With DFT (r2SCAN), we obtain for the point defect Al_B in a sheet of BSe (1 in every 32 substituted) a cell parameter a of 3.260 Å, a distance between the outermost atomic planes of 3.833 Å, an average distance from the dopant site to its nearest neighbor of 2.039 Å and an areal strain based on area per atom of 1.037 %.
Calculations on the point defect In_Zn in Pd5Zn2Si (Pbam) (1 in every 8 substituted) with hybrid DFT (HSE06) yield a DOS within ~0.4 eV of E_F of 0.233 states/eV per atom.
Calculations on Ba3La4O9 (R3) with DFT (r2SCAN) yield a mean atomic volume of 19.7 Å³/atom.
Calculations on Hf3Co2Si2Ge (Cmc21) with SevenNet-0 (machine-learned potential) yield a polycrystalline shear wave velocity of 2.071 km/s and a Debye temperature Θ_D from the average sound velocity of 278.8 K.
With PET-MAD-S 1.6 (machine-learned potential), we obtain for Ba2La4As3N2 (I4/mmm) (remark: without LO-TO splitting) a maximum zone-center phonon frequency (no LO-TO splitting) of 355 1/cm.
With DFT (r2SCAN), we obtain for a (110) film of RbScO2 (about 10 Å thick (on the ordered crystal's own axes), with Cs for the outermost Rb) an electron affinity (EA) of 1.09 eV.
With DFT-PBEsol, we obtain for a neutral Ca vacancy in CaRh2B2 (Fddd) (30-atom cell, from the pure elements) a ΔE_f of 3.60 eV.
Calculations on the point defect Sn_Cu^× in CuInSn2 (P4/mmm) (32-atom simulation cell, with respect to the elemental phases) with DFT-PBEsol yield a ΔE_f of 0.76 eV.
With DFT (r2SCAN), we obtain for Cd2HgMg2S4Se (Imm2) a mean atomic volume of 20.1 Å³/atom.
Calculations on the point defect Pb_Te (next to 3 As) in Ge2As2Te5 (P-3m1) (20% Pb-doped) with r2SCAN+rVV10 yield a cell parameter a of 4.117 Å, an average of the 3 shortest interatomic distances from the doping site of 2.749 Å and a relative change in mean atomic volume of -0.880 %.
Calculations on a 2D sheet of HfW2O8 (P-3m1) (1 ML) with r2SCAN+D3(BJ) yield an ionization energy of 9.33 eV.
Calculations on β-WSi2 with hybrid DFT (HSE06) yield a calculated bandgap of 0.46 eV. When WSi2 (hexagonal, P6222) is measured, the band gap is 0.4 eV (film, resistivity vs temperature).
With DFT-PBEsol, we obtain for the point defect P_As (9-fold site) in CaRh6As4 (P-6m2) (1 in every 12 substituted) a ΔE_sub of -0.85 eV.
With hybrid DFT (HSE06), we obtain for FrAt (Pm-3m) a calculated maximum bandgap in the neighbourhood of the Fermi energy of 3.429 eV and a calculated E_gap (HOMO-LUMO) of 3.429 eV.
Calculations on the (110) face of InAl2As3 (Cmc21) (12.3 Å thin film) with DFT (r2SCAN) yield an electron affinity (EA) of 3.71 eV.
Calculations on Fe4Pt3Ni (P4/mmm) with hybrid DFT (HSE06) yield a DOS within ~0.2 eV of E_F of 0.453 states/eV per atom, a spin polarization around the Fermi energy of -53.83 % and a max. atomic spin moment m_s of 3.417 Bohr magnetons.
Calculations on α-SrSiO3 (C2/c) with DFT-PBEsol yield a formation energy of -3.09 eV/atom. Experimentally, it has a formation enthalpy of -1633.9 kJ/mol (298 K).
With PBEsol+DMFT, we obtain for the (10-10) face of ScMnGe (P-62m) (11.3 Å thin film) a largest screened d-shell local moment in the paramagnetic phase of 3.180 Bohr magnetons and a largest equal-time local magnetic moment of any d shell of 3.413 Bohr magnetons.
With hybrid DFT (HSE06), we obtain for the point defect Al_Ga^× in InGa2AlSb4 (Amm2) (32-site supercell) a calculated maximum bandgap in the neighbourhood of the Fermi energy of 0.794 eV and a calculated E_gap (HOMO-LUMO) of 0.794 eV.
Calculations on the point defect As_In^× (site 1 of 3) in In6N5As (P31m) (36-site supercell) with MS-B86bl yield a calculated E_gap (HOMO-LUMO) of 0.000 eV.
Calculations on the (100) face of Ni4Al (Imma) (7.6 Å thin film) with DFT-PBEsol yield a DOS within ~0.2 eV of E_F of 1.331 states/eV per atom, a spin polarization around the Fermi energy of -29.83 % and a max. atomic spin moment m_s of 0.250 Bohr magnetons.
Calculations on the (110) face of Fe2Co (I4/mmm) (5.9 Å thin film) with hybrid DFT (HSE06) (remark: doubtful: it includes the strain energy of another functional's geometry) yield a surface energy of 2.56 J m-2.
With HISS, we obtain for Zr2TiGeO8 (Imm2) a calculated bandgap of 4.63 eV.
Calculations on the (11-20) face of AlBN2 (R3m) (5.7 Å thin film) with DFT (r2SCAN) yield a surface energy of 0.86 J m-2.